SnS-type single-layer SnSiSeTe (top sublayer Si + Te, bottom sublayer Sn + Se), high-symmetry nonpolar form, relaxed lattice; DFT-PBEsol (remark: not checked against measurements; the gap closes, so it's sensitive to the k-mesh); total energy with respect to the polar structure 12.65 meV per 4-atom cell
single-layer SnS-type PbSnS2 with upper Sn/S and lower Pb/S atoms, nonpolar reference, at the polar phase's lattice; DFT (LDA) (remark: not checked against measurements); total energy with respect to the polar structure 1.41 meV per 4-atom cell
2D Ge2STe (SnS prototype), top Ge+S, bottom Ge+Te, high-symmetry nonpolar form, relaxed lattice; DFT-PBEsol (remark: not checked against measurements; the gap closes away from the polar form, so it's sensitive to the k-mesh); total energy with respect to the polar structure 96.92 meV per 4-atom cell
2D Sn2SSe (SnS prototype), top Sn+S, bottom Sn+Se, in a form that is relaxed from a start with the two planes slid opposite ways, and the metals close together between the chalcogens, on the polar form's lattice; DFT (r2SCAN) (remark: not checked against measurements); total energy with respect to the polar structure 209.71 meV per 4-atom cell